Computed values

Task: estimate the revPBE+SOC result for the point defect O_N (next to 1 Hf and 5 Ti) in ordered Hf0.25Ti0.75N in Cmmm (25% O).
Answer: mean density of states in a window of roughly ±0.4 eV centred on EF 0.379 states/eV per atom